First-principles data

## Ca2N2S [C2/c]
r2SCAN results
vibrational free energy (50 K): 55 meV/atom
vibrational free energy (100 K): 53 meV/atom
vibrational free energy (200 K): 40 meV/atom
vibrational free energy (298 K): 18 meV/atom
vibrational free energy (600 K): -89 meV/atom
vibrational free energy (1000 K): -288 meV/atom

## CrPSe4 [C2/m]
r²SCAN+rVV10 results
vibrational free energy (50 K): 36 meV/atom
vibrational free energy (100 K): 32 meV/atom
vibrational free energy (200 K): 13 meV/atom
vibrational free energy (298 K): -16 meV/atom
vibrational free energy (600 K): -147 meV/atom
vibrational free energy (1000 K): -379 meV/atom